[r²SCAN] Sr2RhO4 in I4/mmm, (101) surface, ending in half a plane of Sr over O: surface energy averaged over both terminations = 1.26 J/m², mean tensile surface stress τ (in-plane average) = 1.0 N/m
[r²SCAN+rVV10] C10H8CoN6O4S2 in P-1, (111) surface, ending in H (out of CHN) over H and C, from the bulk band edges: conduction band minimum below the vacuum level = 4.29 eV
[r²SCAN] AlCo2Ta2Sb in No. 122, (0 0 1) surface, top layer a half layer of Co, then Ta2AlSb: γ_surf = 2.74 J/m²
[HSE] Y2C3N6 in No. 12, Si(N), site 4i at 0.31 0 0.67 (remark: further charges may be stable): transition level ε(3+/2+) measured from the VBM = 1.79 eV, transition level ε(3+/2+) measured down from the CBM = 1.78 eV, transition level ε(2+/1+) measured from the VBM = 1.89 eV, transition level ε(2+/1+) measured down from the CBM = 1.68 eV, transition level ε(1+/1-) measured from the VBM = 2.34 eV, transition level ε(1+/1-) measured down from the CBM = 1.22 eV
[r²SCAN with HSE06 band edges] HgCd2O3 in R-3m, interstitial Cd (remark: further charges may be stable): transition level ε(2+/1+) measured from the VBM = 1.24 eV, transition level ε(2+/1+) measured down from the CBM = 0.07 eV, transition level ε(1+/0) measured from the VBM = 1.30 eV, transition level ε(1+/0) measured down from the CBM = 0.02 eV
[r²SCAN+rVV10] Bi3Ba5 in No. 193, (0001) surface, top layer a half layer of Ba, then Ba3Bi3: mean tensile surface stress (τ11 + τ22)/2 = 0.0 N/m
[r²SCAN+rVV10] InP0.111As0.889 in No. 216, randomly mixed alloy: ΔE_mix = 1.5 meV/atom, regular-solution interaction parameter = 0.030 eV per shared site, ρ = 5.52 g/cm3, volume expansion relative to Vegard's rule = 0.0 %
[HSE] InZn2AgTe4 in No. 121, (1 1 0) surface, top layer AgInTe2, then Zn2Te2, from the bulk band edges: VBM depth below vacuum = 5.43 eV
[r²SCAN with HSE06 band edges] PdNa2O2 in No. 71, C(O), in the growth that favours it most: charge-state +2 formation energy (EF at the VB maximum) = 5.79 eV, charge-state +1 formation energy (EF at the VB maximum) = 5.49 eV, charge-state 0 formation energy (EF at the VB maximum) = 6.30 eV, charge-state -1 formation energy (EF at the VB maximum) = 8.28 eV
[r²SCAN with HSE06 band edges] Na2HfSi2O7 in P-1, Al on Si's site, site 2i at 0.27 0.85 0.85: number of singly occupied orbitals in the +2 charge state = 1, number of singly occupied orbitals in the +1 charge state = 0.00, number of singly occupied orbitals in the 0 charge state = 1, number of singly occupied orbitals in the -1 charge state = 0.00
[r²SCAN] Y2NS in No. 166, (10-11) surface, top layer a half layer of Y, then S: electron work function = 2.96 eV
[r²SCAN] Mg3WO6 in R-3, (01-12) surface, ending in MgO2 over Mg, from the bulk band edges: VBM depth below vacuum = 6.29 eV